DFT results

an α-In2Se3-type monolayer of AlInSeTe2 (Te-Al-Se-In-Te from the bottom) (the polar form is the one with its fourfold metal below, in the reversed form with its fourfold metal above, on the polar form's lattice) was studied in r²SCAN+rVV10 (remark: not checked against measurements), where its Al–Te bond length for Al in 6-fold coordination equals 2.75 angstrom, its Al–Se bond length for Al in 6-fold coordination equals 2.82 angstrom, its In–Se bond length for In in 4-fold coordination equals 2.53 angstrom and its In–Te bond length for In in 4-fold coordination equals 2.80 angstrom.